Computed values

Measurements on undoped ZnSnP2 (chalcopyrite, I-42d) find a band gap of 1.45 eV. We ran r²SCAN+rVV10+SOC on an In atom occupying a Zn lattice site in chalcopyrite-type ZnSnP2 (with 10% indium) and found that its calculated largest energy gap near the Fermi level is 1.140 eV and its calculated HOMO-LUMO gap is 0.000 eV.
When an As atom occupying a Sb lattice site in ZrPd2Sb in P63/mmc, #194 (substitution level 1/8) is calculated with HSE, the substitution energy E_sub is 0.3 eV.
When a (11-20)-oriented SrAu2AgZn2 surface in P-3m1, #164 (8.9 Å slab) is calculated with HISS+SOC (remark: doubtful: it includes the strain energy of another functional's geometry), the surface energy per unit area is 0.9 J m-2.
When a (001)-oriented Pd8AuIn2 surface in C2/m, #12 (6.0 Å slab) is calculated with GGA-PBEsol, the vacuum work function is 4.5 eV.
When a Fe atom occupying a Ti lattice site (6-fold site) in TiO in P-62m, #189 (substitution level 1/18) is calculated with HISS (remark: doubtful: the cells may be in different spin or electronic states, so their differences needn't come from the stated change), the density of states within about 0.4 eV of the Fermi energy is 0.132 states/eV per atom, the spin polarization around the Fermi energy is -6.66 % and the total magnetization of the cell is 4.989 μ_B.
We ran PET-OMAD-S (machine-learned potential) on the neutral Pb self-interstitial in Pb7S3Se4 in Cm, #8 (42 atoms per supercell, pure elements as reference) and found that its E_f is 2.2 eV.
When the (010) surface of Rb2Se5 in C2/m (8.5 Å film) is calculated with HSE12, the calculated smallest direct gap is 2.078 eV.
We ran r²SCAN on SrGe2 in R-3m, #166 and found that its formation energy is -0.6 eV atom⁻¹.
When a neutral Al interstitial in LiAlSi2O6 in C222 (40-atom cell, from the pure elements) is calculated with optB88-vdW (remark: doubtful: it includes the strain energy of another functional's geometry), the E_f is 3.6 eV.
When SnS2 (P-3m1) is measured, the band gap is 2.1 eV (n-type). We ran HSE06+D3(BJ) on Rh substituting for Sn (site 2 of 2) in SnS2 in R-3m (1 in 12) and found that its calculated largest energy gap near the Fermi level is 1.298 eV, its calculated HOMO-LUMO gap is 0.257 eV, its total magnetization of the cell is 1 μ_B and its largest local spin magnetic moment μ_spin is 0.133 μ_B.
When an Au atom occupying a Cu lattice site in Co9AgCu2 in C2/m, #12 (substitution level 1/8) is calculated with r²SCAN, the a is 5.123 angstrom, the b-axis length is 5.126 angstrom, the length of lattice vector c is 10.98 angstrom, the mean dopant-site bond length (CN = 12) is 2.614 angstrom and the volume change per atom is 0.766 %.
We ran r²SCAN+SOC on a (11-20)-oriented TaWCN surface in P-6m2, #187 (5.8 Å slab) and found that its density of states within about 0.2 eV of the Fermi energy is 0.520 states/eV per atom.
We ran EAM (force field) on Ta3W2Mo in Cmmm, #65 and found that its V/N is 17 Å3/atom.
We ran GGA-PBEsol on Mg2Ga2AlVS6Se2 in Cm, #8 and found that its strong-absorption onset (α = 10 μm⁻¹) is 2.524 eV, its spectral reflectance at 589 nm is 23.61 %, its refractive index at a wavelength of 589 nm is 2.887, its extinction coefficient κ (λ = 589 nm) is 0.090, its refractive index at a wavelength of 193 nm is 2.119 and its extinction coefficient κ (λ = 193 nm) is 1.832.
When an In atom occupying an Al lattice site in Pt4Pd3Al in C2/m, #12 (substitution level 1/4) is calculated with GGA-PBEsol, the density of states within about 0.4 eV of the Fermi energy is 0.978 states/eV per atom.
We ran r²SCAN on a Li atom occupying a Ga lattice site (next to 5 Ga) in CePdGa6 in P4/mmm, #123 (substitution level 1/24) and found that its density of states within about 0.4 eV of the Fermi energy is 0.587 states/eV per atom, its spin polarization around the Fermi energy is 48.84 % and its largest local spin magnetic moment μ_spin is 0.929 μ_B.